When orthorhombic SrAg (space group Pnma) is calculated with DFT-r2SCAN, the EFG Vzz (Sr) is 2.86 ×10²¹ V/m², the ηQ(Sr) is 0.97, the Sr NQCC (absolute value) is 21.1 MHz, the highest Sr NQR frequency is 3.23 MHz, the EFG Vzz (Ag) is 5.18 ×10²¹ V/m² and the ηQ(Ag) is 0.78. When orthorhombic Ba₄CuAu₃ (space group Pmm2) is calculated with DFT-r2SCAN, the EFG Vzz (Cu) is 3.45 ×10²¹ V/m², the ηQ(Cu) is 0.87, the Cu NQCC (absolute value) is 18.4 MHz and the highest Cu NQR frequency is 10.3 MHz.